Computed values

1. Cd$_5$S$_4$Te$_2$Zn in P3m1, no. 156, $\mathrm{V_{S}}$ (q = 0) (site 1 of 4), 36-atom cell, from the pure elements: PBEsol ΔE$_f$ 2.91 eV
2. BrClSn in Pnma, no. 62, $\mathrm{V_{Sn}}$ (q = 0), 24-atom cell, from the pure elements: r2SCAN+rVV10 ΔE$_f$ 2.40 eV
3. MgPb$_3$S$_3$Se in R3m, no. 160, $\mathrm{V_{Se}}$ (q = 0), 32-atom cell, from the pure elements: MACE-MPA-0 (machine-learned potential) ΔE$_f$ 1.84 eV
4. Ni$_2$Ge (nickel germanide) in P$\bar{6}$2m, no. 189, $\mathrm{V_{Ge}}$ (q = 0) (site 1 of 2), 27-atom cell, Ge-rich: SCAN+rVV10 (remark: doubtful: it includes the strain energy of another functional's geometry) ΔE$_f$ 3.11 eV
5. B$_2$CuO$_6$Sn in P$\bar{1}$, no. 2, $\mathrm{V_{B}}$ (q = 0), 30-atom cell, from the pure elements: r2SCAN+rVV10 (remark: doubtful: it includes the strain energy of another functional's geometry) ΔE$_f$ 10.26 eV
6. Sc$_4$RuInGa$_2$ intermetallic in R$\bar{3}$m, no. 166, $\mathrm{V_{Ga}}$ (q = 0), 32-atom cell, from the pure elements: PBEsol ΔE$_f$ 1.68 eV
7. IrPt$_3$Sb$_8$ (iridium platinum antimonide) in R$\bar{3}$, no. 148, $\mathrm{He_{i}}$ (q = 0), 24-atom cell, from the pure elements: PET-OMAD-S (machine-learned potential) ΔE$_f$ 1.95 eV
8. WMo$_8$Pt$_3$ intermetallic in P2/m, no. 10, $\mathrm{Pt_{Mo}}$ (q = 0) (site 5 of 5), 24-atom cell, from the pure elements: vdW-DF-cx (remark: doubtful: it includes the strain energy of another functional's geometry) ΔE$_f$ -0.76 eV
9. BaNb$_2$O$_6$ (barium niobium oxide) in C2/m, no. 12, $\mathrm{Cu_{i}}$ (q = 0), 27-atom cell, from the pure elements: HSE06 (remark: doubtful: it includes the strain energy of another functional's geometry) ΔE$_f$ 2.64 eV
10. Pt4S5Te3 in Pm, neutral S vacancy (site 5 of 5), 24-atom cell, from the pure elements: r2SCAN+rVV10 ΔE$_f$ 2.06 eV
11. RbKAuSb (rubidium potassium gold antimonide) in P2$_1$/m, no. 11, $\mathrm{Au_{K}}$ (q = 0), 32-atom cell, from the pure elements: LDA (remark: doubtful: it includes the strain energy of another functional's geometry) ΔE$_f$ 1.05 eV
12. Cd$_3$Zn$_4$S$_7$ (cadmium zinc sulfide) in Cm, no. 8, $\mathrm{V_{S}}$ (q = 0) (site 4 of 7), 28-atom cell, from the pure elements: SevenNet-l3i5+D3(BJ) (machine-learned potential) ΔE$_f$ 2.77 eV
13. STeZn$_2$ in Cm, no. 8, $\mathrm{S_{Zn}}$ (q = 0) (site 2 of 6), 36-atom cell, from the pure elements: PET-MAD-S 1.6 (machine-learned potential) ΔE$_f$ 2.99 eV
14. MnFeB2 in Amm2, neutral Mn-on-Fe antisite, 24-atom cell, from the pure elements: PBEsol ΔE$_f$ -0.22 eV
15. CrCo$_4$ intermetallic in C2/m, no. 12, $\mathrm{H_{i}}$ (q = 0), 30-atom cell, Co-rich: PBEsol (remark: doubtful: it relaxed to a cell whose proportions differ from the given one's by over 8%) ΔE$_f$ -0.16 eV
16. Hf4SiN3 in P63/mmc, neutral C interstitial, 48-atom cell, from the pure elements: r²SCAN ΔE$_f$ 0.01 eV